Calculated properties

| compound | method | shortest bond from adsorbate C to surface Hf [Å] | longest C-C bond length within the adsorbate [Å] |
|---|---|---|---|
| CH₃C(CH₂)CH₂ on the Hf/N-terminated (100) surface of HfN | rev-vdW-DF2 | 2.49 | 1.51 |